Computed values

Al-on-Ru substitutional defect at a CsCl-type RuAl Σ5 (210)[001] symmetric tilt CSL boundary, 0.84 solute atoms per nm² by DFT-PBEsol (remark: not checked against measurements) → most-stable-site segregation energy, bulk RuAl same-site reference, negative when bound -1.67 eV